DFT results

We ran r2SCAN+rVV10 on a Sb substitutional on S in zincblende beryllium monosulfide in F-43m (on 1 of 27 sublattice sites) and found that its ΔE_sub is 5.23 eV.
When a Hg substitutional on Zn in Ca3Ni2Zn2Sb4 in P-3m1 (on 1 of 6 sublattice sites) is calculated with PBEsol, the ΔE_sub is 0.40 eV.
We ran PBEsol on Mo substituting for Ti (site 3 of 4) in Ti4Nb3VN8 in Cm (1 in 12) and found that its ΔE_sub is 3.17 eV.
We ran r2SCAN on an As substitutional on Sb (site 2 of 4) in In3Al2PSb4 in R3m (on 1 of 16 sublattice sites) and found that its ΔE_sub is -0.40 eV.